Computed values

1. ordered In₀.₅Ga₂.₅S₄ (P2/m, monoclinic): rev-vdW-DF2 density ρ 4.419 g/cm3, average nearest-neighbor distance 2.451 Å, lattice parameter along the a axis 6.308 Å, b 3.614 Å, lattice constant c 12.07 Å, β angle of the conventional unit cell 100.6 degrees
2. (001)-oriented Ta₃Zn₂N surface (P4₁32, cubic), 5.2 Å thin film: DFT-HSE06 electron affinity χ 3.76 eV
3. (100)-oriented WPtAu surface (P4/nmm, tetragonal), 9.7 Å thin film: DFT-PBEsol work function 4.83 eV
4. NbCoSi (P4/nmm), (001) surface, 12.3 Å film: vdW-DF-cx N(E) within ~0.2 eV of EF 0.565 states/eV per atom
5. InB₃P₂As₂ (Amm2, orthorhombic): DFT-PBEsol K0 106 GPa
6. Ba2GaAl4Si3 (P-4m2), neutral Al vacancy (site 3 of 3), 40-atom cell, from the pure elements: DFT-PBEsol (remark: doubtful) defect formation energy 0.70 eV
7. (001)-oriented AuAg surface (Imma, orthorhombic), 12.1 Å thin film: DFT-r2SCAN work function 4.54 eV
8. (11-20)-oriented Ag₂PdSn surface (P-6m2, hexagonal), 9.0 Å thin film: DFT-PBEsol work function 4.32 eV